DFT results

compound, space group, system, method, remark, result
gaseous PF5, -, name: phosphorus pentafluoride, ωB97M-V//ωB97X-D3(BJ), -, F 2p contribution to the hole orbital after ionisation without geometry relaxation 100 %; hole-orbital RMS radius (vertical ionisation) 1.7 Å
gas-phase oxidative addition of CH₃OH to Ir(acac)(CO)₂ to give IrH(CH₃O)(acac)(CO)₂, -, acac: acetylacetonate, r²SCAN-D4//ωB97X-D3(BJ), the same calculation in ωB97M-V missed its lab check on transition metals' reaction enthalpies, ΔrH(298 K) 18.4 kJ/mol
"SOCl₂ on p(2×2)-O/Ru(0001), 0.25 ML O in hcp hollows", -, "intact molecule, surface coverage 0.99 nm^-2", rev-vdW-DF2, "at best metastable, as a reacted form is lower in r2SCAN+rVV10", "min. d(O–Ru), adsorbate O to surface Ru 2.21 Å"
PtGe2, Pnnm, axes c < a < b, r²SCAN + Boltzmann transport with electron-phonon scattering, this method missed its lab check, "ρa(295 K), phonon-limited 32.0 μΩ cm; b-axis phonon-limited resistivity at 295 K 18.4 μΩ cm; ρc(295 K), phonon-limited 39.6 μΩ cm; phonon-limited electrical resistivity at 295 K from the direction-averaged conductivity 27.1 μΩ cm; electron mean free path λ at 295 K, from the ρλ product and the phonon-limited resistivity 6.06 nm"
gas-phase oxidative addition MoCp(CO)(NO) + CH3OH → MoH(CH3O)Cp(CO)(NO), -, -, ωB97X-D3(BJ), -, interatomic distance of the former O–H bond in the product 3.48 Å; Mayer bond order of the broken O-H bond in the product 0.00; distance between the newly bonded Mo and O atoms in the product 2.00 Å; Mayer bond order of the new Mo-O bond in the product 0.87; distance between the newly bonded Mo and H atoms in the product 1.70 Å; Mayer bond order of the new Mo-H bond in the product 0.76
amorphous InGaZnO₄ cooled from the melt at 270 K/ps, -, "O atom (bonded to 1 In, 1 Ga and 1 Zn; to 2 In and 1 Ga without the defect; 2.52 Å from the defect) at an O vacancy (charge +2; the missing O was bonded to 1 In and 3 Zn; nearest metals Zn at 1.9 Å, Zn at 2.1 Å, In at 2.6 Å, Zn at 2.9 Å and Ga at 3.3 Å)", r2SCAN, "such values missed their lab check; a learned potential made the glass; includes a lasting rearrangement of the glass; the sign means little, as η is near 1", ¹⁷O QCC (C_Q) 5.10 MHz; asymmetry parameter of the nuclear quadrupole interaction 0.93
"slab model of the tetragonal ZrO₂ (112) surface (P42/nmc, free-standing, 3 cation layers)", -, "Miller indices referred to a 3.6 × 3.6 × 5.2 Å cell, clean surface, symmetry-constrained", one-shot HSE06 on r²SCAN+rVV10 orbitals and geometries, not checked against measurements; keeps its phase only while its symmetry is held, E_surf (mean of both faces) 1.7 J/m2; energy measured from that of the bulk P21/c monoclinic structure 1399.6 meV per cation
"the aqueous conversion of [Pb(C6H4O2)(H2O)2] (distorted seesaw, singlet, ligand bound by 2 phenolic O) to [Pb(C6H4O2)] (bent, singlet, ligand bound by 2 phenolic O)", -, "balanced by liquid water; ligand, in any protonation state: catecholate", LC-ωPBE-D3(BJ)/SMD//B3LYP-D4 with no outer waters, not checked against measurements, standard Gibbs free energy change at 25 °C -4.1 kJ/mol
LaNi₂Sn₂, "P4/nmm, No. 129", relaxed using the r2SCAN functional, r2SCAN, -, areal ballistic conductance for transport normal to the (001) plane 0.435 ×10¹⁵ S/m²; areal ballistic conductance for transport normal to the (100) plane 0.598 ×10¹⁵ S/m²; areal ballistic conductance for transport normal to the (110) plane 0.611 ×10¹⁵ S/m²; areal ballistic conductance for transport normal to the (101) plane 0.593 ×10¹⁵ S/m²; areal ballistic conductance for transport normal to the (111) plane 0.603 ×10¹⁵ S/m²
Pca2₁ ZrO₂ with 12.5% Te on the cation sites, -, "zero pressure, one Zr₂₈Te₄O₆₄ SQS", r²SCAN+rVV10, -, effective coordination number of tellurium 4.5; average bond distance of Te to its bonded neighbors 2.058 Å; effective coordination number of zirconium 6.7; average bond distance of Zr to its bonded neighbors 2.150 Å; effective coordination number of oxygen 3.3; average bond distance of O to its bonded neighbors 2.140 Å
magnesium oxide (MgO), -, "point defect C_{O}, charge +1, spin 3/2, about Oh symmetry, nucleus: O with 6 Mg at 2.10 to 2.13 Å, 2.96 Å from the atom with the most spin, mean of 12 alike", r²SCAN on HSE06 geometries, -, CQ(¹⁷O) 0.52 MHz; spin density integrated over the atom's Voronoi cell 0.043 electrons
"In-Ga-Zn oxide (amorphous, 2:1:1 metal atomic ratio)", -, "In atom (bonded to 6 O; 3.69 Å from the defect) at interstitial H (charge -1; as H on metal; nearest metals Ga at 1.6 Å, In at 2.1 Å, Ga at 2.9 Å, Ga at 3.3 Å and Ga at 3.7 Å)", r2SCAN, "such values missed their lab check, which had only other elements; a learned potential made the glass; usually not the lowest form at this charge; includes a lasting rearrangement of the glass; the sign means little, as η is near 1", ¹¹⁵In quadrupolar coupling constant C_Q 74 MHz; asymmetry parameter of the nuclear quadrupole interaction 0.99
reaction Ni(tmeda)Cl2* → Ni(CH3N(CH3)CH2CHN(CH3)CH3)Cl2* + H* on Al/Ni-terminated NiAl(110), -, tmeda: tetramethylethylenediamine, rev-vdW-DF2, -, "length of the breaking C-H bond in the transition state 2.07 Å; magnitude of the imaginary vibrational wavenumber at the saddle point, slab kept rigid 319 cm^-1; net QTAIM charge on the adsorbate in the transition state -0.70 e; zero-point vibrational energy correction to the forward reaction barrier -0.26 eV"
Pca2₁ Hf₀.₅Zr₀.₅O₂ with 6.25% Ce on the cation sites, -, "+3% biaxially strained (111) film, disorder represented by a single Hf₁₅Zr₁₅Ce₂O₆₄ SQS, concerted polarization flip, polar and spacer layers exchanging roles", LDA, not checked against measurements, "energy of the switched state relative to the initial state, with the dopant sites unchanged 0.6 meV per formula unit; Ps along c (ΔP/2) 45.8 μC cm⁻²"
"P42/nmc-phase HfO₂ whose cation sites are 3.12% Mg and whose O sites are 1.56% vacant, the vacancies compensating the dopant", -, "+2% biaxial strain relative to the polar phase's (111) plane, lowest-energy orientation for this phase, one Hf₃₁MgO₆₃ SQS cell", r²SCAN+rVV10, "the tetragonal cell is distorted, and is tetragonal only on average", crystallographic density 10.138 g/cm³; effective polar optical phonon frequency 229 cm^-1
non-crystalline In-Zn oxide of metal composition In:Zn = 1:2, -, "O atom (bonded to 1 In and 3 Zn; 3.18 Å from the defect) at an O vacancy holding two H (charge +2; as one H on metal and a hydroxyl; the missing O was bonded to 2 In and 2 Zn; nearest metals Zn at 1.9 Å, In at 2.0 Å, In at 2.3 Å, Zn at 3.0 Å and Zn at 3.5 Å)", HSE06 on r²SCAN geometries, such values missed their lab check; a learned potential made the glass, ¹⁷O QCC (C_Q) 2.00 MHz
single N-for-O substitution in an amorphous oxide with cation composition In:Ga:Zn = 4:2:3, -, "O site, first coordination shell in the undefected structure: 3 In at 2.05, 2.10, 2.11 Å", r2SCAN, "a learned potential made the glass; not checked against measurements, and a related check on crystals missed; a single hole may be bound too weakly; one site in one model", effective correlation energy U 1.01 eV
amorphous SiO2 with 4.1 OH per nm², -, "reaction [C2H2N3]* + MoO2Cl2 → Cl* + [C2H2N3]MoO2Cl at a full inhibitor layer of 1,2,4-triazole (bound by triazole + OH* → C2H2N3* + H2O; 3.4 per nm²), less one molecule per cell,, 1.45 nm² cell, gas at 10 Pa", transition-state theory on r²SCAN+rVV10, not checked against measurements; one patch of a glass that a learned potential made; the slab has a lower form; with estimated vibrations, log10 of the pre-exponential factor for the reaction from the adsorbed state in s⁻¹ at 400 °C 12.9; log10 of the rate constant from the adsorbed state in s⁻¹ at 400 °C 3.6
clean cobalt (0001) surface, -, "reaction AlMe3 → AlMe2* + Me* (AlMe3 = trimethylaluminium), 0.84 nm² periodic slab, gas held at 10 Pa", transition-state theory on r²SCAN+rVV10, "this method missed its lab check on sticking probabilities; a lower, reacted state exists; no saddle was found; the adsorbed molecule has a nearly broken bond", "log10 of forward reaction events per site per second at 250 °C, disregarding the reverse reaction 4.4"
reaction Al(CH3CH(CH2)CH3)3Cl* + Cu* → Al(CH3CH(CH2)CH3)2Cl* + Cu(CH3CH(CH2)CH3)* on Al-terminated θ-CuAl2(001), -, -, r²SCAN+rVV10//rev-vdW-DF2, "the same calculation in rev-vdW-DF2 missed its lab check; the surface itself rearranges; the saddle is only one stage's, and another may be higher; DFT didn't follow the whole path; the saddle is mainly another motion than the bond's breaking", "ETS − EIS, with the reactants adsorbed separately as the initial state 0.48 eV"
clean (100) facet of TiN, -, "ordered monolayer of the thiol C12H26S (R-SH → RS* + ½ H2, R = dodecyl), 3.74 × 10¹⁴ molecules/cm², 1 per cell", BEEF-vdW on rev-vdW-DF2 geometries, this kind of calculation missed its lab check; such changes were mostly too negative, ΔΦ 1.00 eV
gas-phase dissociative ionization e⁻ + Cu(acac)(NCMe) → Cu(NCMe)⁺ + acac + 2 e⁻, -, "NCMe: acetonitrile, acac: acetylacetonato", ωB97M-V//ωB97X-D3(BJ), not checked against measurements, "Eth (thermochemical, 0 K) 9.54 eV"
non-crystalline In-Zn oxide of metal composition In:Zn = 1:1, -, "O atom (neighbours Zn at 1.88 Å (which has 4 O), Zn at 2.02 Å (4 O), In at 2.06 Å (5 O), Zn at 2.25 Å (5 O)), pristine, quenched model 4, 1 eV broadening, energies calibrated against the measured ZnO peak", r²SCAN with a full core hole, such values missed their lab check; a learned potential made the glass, "E_onset (O K-edge, σ = 0.25 Mb) 531.53 eV; spectral centroid Ec of the oxygen K-edge absorption in the range 528 to 548 eV 538.52 eV; O K-edge NEXAFS peak position (1st of 4) 533.9 eV; energy position of oxygen K-edge XANES peak 2 of 4 535.3 eV; energy position of peak 3 of 4 in the O K-edge absorption spectrum 537.4 eV; O K-edge XAS peak position (4th of 4 peaks) 546.2 eV"
"Si₃N₄ (amorphous, 4.3 NH₂ + 4.3 NH per nm²)", -, "C atom (bonded to 3 H and N; one of 6 alike) of intact adsorbed ZrCp(NMe2)3, adsorption density 0.86 nm⁻²", PBEsol ΔSCF on r²SCAN+rVV10 geometries, "its lab check passed, but had no case like this; one small patch, and a learned potential made the glass; the surface is metastable, as it has a lower form; partly dissociated, with a bond stretched by over 18%; a bond of the surface opens", "C 1s binding energy (referenced to the vacuum level of the adsorbate-free surface, calibrated to one measured line) 290.20 eV"
LaIr₂As₂, "P4/nmm, No. 129", relaxed using the r2SCAN functional, LAK, -, areal ballistic conductance for transport normal to the (001) plane 0.257 ×10¹⁵ S/m²; areal ballistic conductance for transport normal to the (100) plane 0.396 ×10¹⁵ S/m²; areal ballistic conductance for transport normal to the (110) plane 0.376 ×10¹⁵ S/m²; areal ballistic conductance for transport normal to the (101) plane 0.390 ×10¹⁵ S/m²; areal ballistic conductance for transport normal to the (111) plane 0.374 ×10¹⁵ S/m²
amorphous HfO₂ with 6.7 OH/nm², -, "reaction O-H* + HfCp2Me2 → O-Hf(C5H5)2Me* + CH4 (HfCp2Me2 = bis(cyclopentadienyl)dimethylhafnium) at a full inhibitor layer of butanethiol (bound by BuSH + OH* → C4H9S* + H2O; 3.3 per nm²), less one molecule per cell,, 1.19 nm² periodic slab, gas held at 10 Pa", transition-state theory on ωB97M-V//r²SCAN+rVV10, "not checked against measurements; from a constrained structure, not a true saddle; one patch of a glass that a learned potential made; the top may be a constrained point on the way into the layer; with estimated vibrations", Arrhenius activation energy referenced to the adsorbed state at 250 °C 0.38 eV; log10 of the rate constant from the adsorbed state in s⁻¹ at 250 °C 7.6; base-10 logarithm of the reverse rate coefficient in s⁻¹ at 250 °C -11.1; decadic logarithm of the reaction probability per incident molecule at 250 °C -2.2
"GaMe3 adsorbed on fluorinated β-Ga2O3(010), with 2.9 terminal F and 8.7 bridging F per nm²", -, "intact molecule, surface coverage 0.73 nm^-2", r²SCAN+rVV10, "partly dissociated, with a bond stretched by over 18%; the surface is metastable, as it has a lower form; at best metastable, as a reacted form is lower in r2SCAN+rVV10", slab deformation energy 1.45 eV; E_def(adsorbate) 2.07 eV; E_int between the deformed adsorbate and surface -4.88 eV; adsorption energy contribution from nonlocal vdW correlation -0.41 eV
bare Mo(110), -, "reaction benzotriazole → C6H4N3* + H* (by C-H scission), 1.12 nm² cell, gas at 10 Pa", transition-state theory on rev-vdW-DF2//r²SCAN+rVV10, this method missed its lab check on sticking probabilities; with estimated vibrations, Arrhenius activation energy referenced to the adsorbed state at 250 °C 0.64 eV; log10 of the rate constant from the adsorbed state in s⁻¹ at 250 °C 7.1; base-10 logarithm of the reverse rate coefficient in s⁻¹ at 250 °C 4.4; decadic logarithm of the reaction probability per incident molecule at 250 °C 0.0
vanadium disilicide (VSi₂), "P6₂22, No. 180", Si–vacancy pair on the V sublattice, PBEsol, the same calculation in r2SCAN missed its lab check on diffusion in compounds, "effective energy of formation of the defect at 300 °C, stoichiometric crystal 5.04 eV"
third transition state in the aqueous cleavage of the Ge-Sn bond of Ge(OH)3-SnH3 (a cluster model of GeSn) by water, -, "3 further explicit waters, in pure water, associative path; at this point: H transfer", ωB97M-V/SMD//B3LYP-D4, -, IAO charge on the central Ge atom 1.78 e; charge of the departing Sn atom in the intrinsic atomic orbital basis 0.11 e
CH₂CHCHC on Si-terminated C54-TiSi₂(111), -, -, optB88-vdW//rev-vdW-DF2, the same calculation in rev-vdW-DF2 missed its lab check; the surface itself rearranges, "formation energy (reference species: CH₄(g), H₂(g)) 4.19 eV"
Ta₃N₅ (amorphous), -, "reaction Ta-N + H2O → Ta-OH + H-N of one molecule with one Ta-N bond, encounter complex before reaction at one 2.06 Å bond selected for a low-lying TS, attacked Ta centre with 6 N ligands, departing N linked to 3 Ta at 103° and 119° to that bond", r²SCAN+rVV10, a learned potential made the glass; other bonds change too, Ta(attacked)–N(leaving) distance 2.11 Å; separation between the Ta under attack and the incoming molecule's O 3.23 Å; r(O_mol···H_transferred) 1.00 Å; r(leaving N···transferred H) 1.84 Å